Simulation summary

rev-vdW-DF2 run on Hf2TiSnTe8 (P2/m) finished: formation energy from the elements = -0.59 eV atom⁻¹
DFT-PBEsol run on Hf5Zr3N4 (Cm) finished: K0 = 173 GPa
vdW-DF-C09 run on BaYCuSe₃(010) (P2₁/m), film thickness 4.1 Å (remark: doubtful: it includes the strain energy of another functional's geometry) finished: surface energy γ = 0.77 J/m2
DFT-r2SCAN run on Pd8SnAs2 (P-1), (100) surface, 13.4 Å film finished: average distance from each atom to its closest neighbor = 2.497 Å, geometric slab thickness excluding atomic radii = 12.32 Å, shortest interatomic distance = 2.400 Å
HSE12 run on Au₂Cu₃(0001) (R3̄m), film thickness 10.7 Å (remark: doubtful: it includes the strain energy of another functional's geometry) finished: surface energy γ = 1.23 J/m2 [observed: Cu0.6Au0.4 (alloy): mean surface energy 0.93 J/m² (1123 K)]
DFT-r2SCAN run on Ba₈Cu₃Au₃Zn₂ (Fmm2) finished: calculated energy band gap = 0.00 eV
DFT-r2SCAN run on LaCO (C2/m) finished: lattice parameter a = 7.081 Å, b-axis lattice constant = 3.997 Å, c = 7.345 Å, calculated density = 5.358 g/cm³, average distance from each atom to its closest neighbor = 2.018 Å, β (conventional cell) = 95.52 degrees
DFT-PBEsol run on Ta₃W₄Mo (R3) finished: mean density of states in a window of roughly ±0.4 eV centred on EF = 0.753 states/eV per atom
DFT-r2SCAN run on CaRh₂GaGe(100) (I4mm), film thickness 4.2 Å finished: work function = 4.12 eV
BEEF-vdW run on TaNiSi(101̄0) (P6̄2m), film thickness 15.9 Å finished: work function = 4.14 eV
DFT-HSE06 run on RuAsP (P2/m), substitutional S impurity at the P site, 12.5% S substitution finished: calculated gap between the highest occupied and lowest unoccupied levels = 0.000 eV
DFT-PBEsol run on CsRbInBr₅ (Pmmm) finished: electron effective mass = 0.45 m_e
DFT-PBEsol run on TiTaMo2 (Cmcm) finished: lowest zone-centre optic mode frequency (negative when imaginary) = 127.4 1/cm
DFT (LDA) run on Ti₅Fe₄Ga (P4/mmm), neutral vacancy on the Ga sublattice, supercell size: 40 atoms finished: mean density of states in a window of roughly ±0.4 eV centred on EF = 0.674 states/eV per atom
DFT-HSE06 run on TaCo₈ (I4/mmm) finished: total magnetic moment per atom = 1.47 μ_B/atom
DFT-r2SCAN run on Se (selenium) (Pm3̄m), (111)-oriented surface, film thickness 16.1 Å (remark: doubtful) finished: mean density of states in a window of roughly ±0.2 eV centred on EF = 0.532 states/eV per atom